Calculated properties

Sr2H2IBr (P2_1/m) was studied in DD-r²SCANH with spin-orbit coupling, where its calculated energy band gap equals 5.36 eV.